| Crystal | Symmetry | Case | Theory | Result |
|---|---|---|---|---|
| K4Pb2BiSb3 | Cm | - | r2SCAN meta-GGA | maximum phonon frequency at Γ (simulation cell) 149.1 cm-1; alloy formation enthalpy from the Ibam parent compounds K<sub>2</sub>PbSb<sub>2</sub> and K<sub>2</sub>PbBi<sub>2</sub> 0.522 meV/atom |
| RbCO3 | R-3c | -3.6% biaxial strain in the (11-20) plane, other dimensions held | DFT (PBEsol) | ΔE vs. the undeformed cell 5.736 meV/atom; direction-averaged in-plane stress σ<sub>ip</sub> (positive for tension) -1.435 GPa |